Calculated properties

Compound  Space group  Theory  Remark  Mixing energy relative to FrRbSe$_4$ and FrRbS$_4$ in the C2/m structure [meV/atom]
FrRbSe3S  Cm  GGA-PBEsol  doubtful: the cell and its end members may not have kept one structure  10.71